Simulation summary

formula & functional & incremental adsorption energy per atom for the last O atoms [eV] & average O adsorption energy [eV] \\
\hline
chemisorbed O on 1 ML Mo/W(110) after dosing 30 L of O$_{2}$ at 200 K & r2SCAN (VASP) & -3.81 & -4.14 \\
chemisorbed O on 1 ML Rh/Ru(0001) after dosing 10 L of O$_{2}$ at 500 K & BEEF-vdW (VASP, hop ceiling: 0.3) & -1.59 & -1.65 \\
oxygen on Ni(111), after 3 L of O2 at 300 K & BEEF-vdW (VASP) & -2.17 & -2.19 \\
chemisorbed O on 1 ML Pt/Ir(111) after dosing 1000 L of O$_{2}$ at 450 K & PET-MAD (a learned potential) & -1.02 & -1.41 \\